Computed values

r2SCAN+U gives Ni2Mn2Cr2O9 (P-3c1) a theoretical density of 5.53 g/cm³ and an energy above the convex hull of competing phases of 35 meV per atom.
r²SCAN gives PbPtS (P2$_1$3, no. 198) a theoretical density of 11.70 g/cm³ and an atomization energy per atom of 4.28 eV atom⁻¹.
r2SCAN+rVV10 predicts that Ta$_5$Sn$_2$Si (I4/mcm, no. 140) has a theoretical density of 13.72 g/cm³, an energy above the convex hull of competing phases of 41 meV per atom, an atomization energy per atom of 6.86 eV atom⁻¹ and a total density of states (TDOS) at E$_F$ of 0.43 per eV per atom.
r²SCAN predicts that Ti$_2$Co$_3$Sn$_2$ (R3m, no. 160) has a theoretical density of 7.98 g/cm³, an energy above the convex hull of competing phases of 23 meV per atom, an atomization energy per atom of 4.64 eV atom⁻¹ and a total density of states (TDOS) at E$_F$ of 0.67 per eV per atom.
r²SCAN gives pyrochlore Gd$_2$Mn$_2$O$_7$ a theoretical density of 7.15 g/cm³, an energy above the convex hull of competing phases of -40 meV per atom and an atomization energy per atom of 6.00 eV atom⁻¹.
rev-vdW-DF2 predicts that Ag4Cl (Cmcm) has a theoretical density of 7.96 g/cm³, an energy above the convex hull of competing phases of 54 meV per atom and a total density of states (TDOS) at E$_F$ of 0.19 per eV per atom.
r2SCAN+U gives MgBeO2 (P3m1) a theoretical density of 3.20 g/cm³.
r²SCAN gives TiNbO$_2$ (R$\bar{3}$m, no. 166) a theoretical density of 6.08 g/cm³, an energy above the convex hull of competing phases of 54 meV per atom, an atomization energy per atom of 6.68 eV atom⁻¹ and a total density of states (TDOS) at E$_F$ of 0.43 per eV per atom.